Simulation summary

compound & symmetry & theory & result & experiment \\
\hline
Bi4GeTe7 & P-3m1, no. 164 & r2SCAN+rVV10 & volumetric mass density 7.44 g/cm^3; energy above the convex hull of competing phases 11 meV/atom; cohesive energy Ec 2.87 eV atom⁻¹ & density = 7.638 g/cm³ (trigonal, calculated from lattice parameters) \\
ScVOs2 & Fm-3m, no. 225 & r2SCAN meta-GGA & volumetric mass density 13.38 g/cm^3; energy above the convex hull of competing phases 42 meV/atom; cohesive energy Ec 6.65 eV atom⁻¹; DOS at the Fermi level 0.16 per eV per atom & - \\
Ca3ZnFe12Ti16O48 & Cm & r2SCAN+U & volumetric mass density 4.73 g/cm^3; energy above the convex hull of competing phases 49 meV/atom & - \\
TlGeTeO6 & P312, no. 149 & r2SCAN+rVV10 & volumetric mass density 6.82 g/cm^3; energy above the convex hull of competing phases 14 meV/atom; cohesive energy Ec 4.22 eV atom⁻¹ & - \\
CsZr12Ge12Sb8Te4 & Fmmm, no. 69 & r2SCAN+rVV10 & volumetric mass density 6.48 g/cm^3; energy above the convex hull of competing phases 31 meV/atom; cohesive energy Ec 4.91 eV atom⁻¹; DOS at the Fermi level 0.22 per eV per atom & - \\
ZnAlPS & Cc & r2SCAN meta-GGA & volumetric mass density 3.23 g/cm^3; cohesive energy Ec 3.70 eV atom⁻¹ & - \\
MgSnF4 & P-1, no. 2 & r2SCAN meta-GGA & volumetric mass density 4.54 g/cm^3; energy above the convex hull of competing phases 27 meV/atom; cohesive energy Ec 4.51 eV atom⁻¹ & - \\
AuSc15Ge8Se32 & C2/m, no. 12 & r2SCAN+rVV10 & volumetric mass density 4.67 g/cm^3; energy above the convex hull of competing phases 103 meV/atom; cohesive energy Ec 4.61 eV atom⁻¹ & - \\
Fe2Ni3Al & P4/mmm, no. 123 & r2SCAN meta-GGA & volumetric mass density 7.63 g/cm^3; energy above the convex hull of competing phases 48 meV/atom; cohesive energy Ec 4.73 eV atom⁻¹; DOS at the Fermi level 0.49 per eV per atom & - \\
KAc2SbTe2 & P-3m1, no. 164 & r2SCAN+rVV10 & volumetric mass density 6.01 g/cm^3; energy above the convex hull of competing phases 3 meV/atom; cohesive energy Ec 4.40 eV atom⁻¹ & - \\
MnTaN2 & Cmcm, no. 63 & r2SCAN meta-GGA & volumetric mass density 10.68 g/cm^3; energy above the convex hull of competing phases 73 meV/atom; cohesive energy Ec 6.13 eV atom⁻¹; DOS at the Fermi level 0.16 per eV per atom & - \\
InAlN2 & Pna21, no. 33 & r2SCAN meta-GGA & volumetric mass density 5.54 g/cm^3; energy above the convex hull of competing phases 14 meV/atom; cohesive energy Ec 4.74 eV atom⁻¹ & - \\